compound	system	functional	remark	result
rutile TiO2 with 2 Al_Ti and 1 V_O per 16-f.u. cell	epitaxial (101) film at 50% of the coherent strain on RuO2, lowest in energy of the configurations tested, P1, referred to ideal rutile axes	DFT-LDA	not checked against measurements; the rutile cell can't hold a distortion that may lower it; for one orientation of the dopants; undoped rutile TiO2 comes out much too soft; includes local shifts around the defects	average polar displacement of Ti along a 0.034 Å; average polar shift of Ti in the b direction 0.033 Å; site-averaged Ti polar displacement δ_c 0.000 Å
rutile (001) TiO2/SiO2 SL	2 and 2 cation planes in turn, stress-free, space group P21, the ideal rutile cell's axes a ≤ b	DFT (PBEsol)	not checked against measurements; functionals disagree on whether it's polar; undoped rutile TiO2 comes out much too soft	average polar displacement of Ti along a 0.000 Å; average polar shift of Ti in the b direction 0.046 Å; site-averaged Ti polar displacement δ_c 0.000 Å
Al/F co-substituted rutile TiO2 (1 Ti-site Al and 1 O-site F per 8 f.u.)	lowest-energy arrangement considered, (101) film with in-plane lattice parameters fixed to those of IrO2, SG P1, axes as in ideal rutile	DFT-LDA	not checked against measurements; for one orientation of the dopants; undoped rutile TiO2 comes out much too soft; includes local shifts around the defects	average polar displacement of Ti along a 0.004 Å; average polar shift of Ti in the b direction 0.007 Å; site-averaged Ti polar displacement δ_c 0.051 Å; formal-charge ionic polarization 8.7 μC cm⁻²
Nd-doped, O-deficient anatase TiO2 (2 Nd_Ti + 1 V_O in 16 f.u.)	space group P1, fully optimized lattice, most stable atomic arrangement found, axes referred to ideal anatase with a ≤ b	DFT (PBEsol)	not checked against measurements; includes local shifts around the defects	average polar displacement of Ti along a 0.021 Å; average polar shift of Ti in the b direction 0.010 Å; site-averaged Ti polar displacement δ_c 0.043 Å